DFT results

Within DFT-HSE06, near-interfacial V_O defect containing 2 added H atoms, a-Al₂O₃ on a-SiO₂ (2.6 angstroms inside the Al₂O₃ (amorphous) from interface 1) (remark: one site in one model; a nearby site is lower; a lower state of another sort isn't counted; a lower structure may be missing; the passivant doesn't stay bonded at the defect; an unsure charge correction; not checked against measurements) is found to have a binding energy, positive = bound, referenced to 2 separate H interstitial atoms 2.1 Å into the amorphous Al₂O₃, at EF = EV(a-Al₂O₃) of -0.05 eV.